Calculated properties

ZrTi5N6 (zirconium titanium nitride) (#12), -1.2% [010] uniaxial strain by PET-OMAD-S (machine-learned potential) -> volume 9.7 Å³/atom